DFT results

Crystal & Symmetry & Case & Functional & Remark & E$_{surf}$ [J m⁻²] \\
\hline
SrNiSi$_2$ & R3m & (11-20) facet, 5.8 Å thick layer & mBEEF & doubtful: it includes the strain energy of another functional's geometry & 0.88 \\
PtNi$_3$ & R-3m & (10-10) facet, 4.5 Å thick layer & r2SCAN+rVV10 & doubtful: it includes the strain energy of another functional's geometry & 2.43 \\
TaWMo$_2$C$_4$ & P3m1 & (11-20) facet, 7.3 Å thick layer & DFT-PBEsol & - & 3.64 \\
In$_4$GaAsSb$_4$ & Imm2 & (100) facet, 9.0 Å thick layer & BEEF-vdW & doubtful: it includes the strain energy of another functional's geometry & 0.40 \\
K$_2$VBr$_6$ & Fm-3m & (111) facet, 11.7 Å thick layer & PET-OMat-S (machine-learned potential) & - & 0.03 \\
Cr$_2$Ag$_2$SbS$_6$ & C2/m & (010) facet, 16.1 Å thick layer & DFT-HSE06 & - & 0.50 \\
Pt5Zn2Al & Pbam & (100) surface, 13.5 Å film & DFT-PBEsol & - & 2.08 \\
ScRu$_2$Bi & Fm-3m & (110) facet, 4.5 Å thick layer & PET-MAD-S 1.6 (machine-learned potential) & - & 1.36 \\
Ti2TaCo3 & P4/mmm & (101) surface, 5.5 Å film & DFT-HSE06 & doubtful: it includes the strain energy of another functional's geometry & 2.55 \\
LaRhGe$_2$ & Cmcm & (001) facet, 4.3 Å thick layer & HISS & doubtful: it includes the strain energy of another functional's geometry & 1.30 \\
MgCu$_2$SiS$_2$Se$_2$ & Fmm2 & (110) facet, 5.5 Å thick layer & BEEF-vdW & doubtful: it includes the strain energy of another functional's geometry & 0.47 \\
IrRh2Pt & R-3m & (11-20) surface, 8.1 Å film & DFT-PBEsol & - & 2.85 \\